DFT results

- triclinic C3H3N7O3 (space group P-1, triclinic): r²SCAN+D3(BJ) unit-cell edge length a 5.101 angstrom, lattice parameter b 7.635 angstrom, unit cell dimension c 9.288 angstrom, crystal density 1.802 g/cm³, average nearest-neighbor distance 1.195 angstrom
- orthorhombic Mg2AsN3 (space group Cmc2_1, orthorhombic): HSE06+BSE optical transition energy (median) 7.808 eV
- orthorhombic Ca3Fe2CuO8 (space group Pmmm, orthorhombic): DFT (PBEsol) cell volume per atom 10.9 A^3/atom
- tetragonal Co2Cu2Al3 (space group I4mm, tetragonal): r2SCAN meta-GGA cell volume per atom 12.0 A^3/atom